DFT results

1. ordered CaSn₂Se₁.₅S₁.₅ (space group P2/m), 1 + 1 superlattice: DFT-PBEsol E_f -0.96 eV/atom
2. Cd₂ScN (space group R3̄m): DFT-HSE06 E_f 0.42 eV/atom
3. tetragonal Mo₂B: BLYP (remark: doubtful: it includes the strain energy of another functional's geometry) E_f -0.21 eV/atom [measured: formation enthalpy = -106.8 kJ/mol, or -0.369 eV/atom (tetragonal)]
4. BaSrAu2Si2 (space group P-6m2), 1 + 1 superlattice: DFT-r2SCAN E_f -0.69 eV/atom
5. Pb₃SeSI₂ (space group P2/m), 2 + 2 superlattice: DFT-r2SCAN E_f -0.77 eV/atom
6. Pt2Co3Cu3 (space group R-3m), 1 + 1 superlattice: vdW-DF-cx (remark: doubtful: it includes the strain energy of another functional's geometry) E_f 0.03 eV/atom
7. TaNi₄Zn (space group F4̄3m): MACE-MPA-0 (machine-learned potential) E_f -0.24 eV/atom
8. BaAg2 (space group P6/mmm): DFT-HSE06 (remark: doubtful: it includes the strain energy of another functional's geometry) E_f -0.28 eV/atom
9. BiSbTe₂Se₂ (space group Cm), 1 + 1 superlattice: PET-MAD-S 1.6 (machine-learned potential) E_f -0.24 eV/atom
10. NbSe (space group P6̄m2): DFT-HSE06 (remark: doubtful: it includes the strain energy of another functional's geometry) E_f -0.70 eV/atom
11. CaMgTaN₃ (space group C2): DFT-r2SCAN E_f -1.35 eV/atom
12. Y3ZrIr2Rh2 (space group P4/mmm), 4 + 4 superlattice: DFT-PBEsol E_f -0.80 eV/atom
13. LiNbO3-type ZnSnO₃ (space group R3c): RPA@r²SCAN E_f -1.83 eV/atom
14. Zr2TeSe (space group P21/c), 2 + 2 superlattice: r²SCAN-L (remark: doubtful: it includes the strain energy of another functional's geometry) E_f -1.14 eV/atom
15. Ba₄Cu₃Ag₃ (space group P2/m), 1 + 1 superlattice: PET-OMat-S (machine-learned potential) E_f -0.10 eV/atom
16. Sb3S2 (space group R-3m): DFT-PBEsol E_f -0.10 eV/atom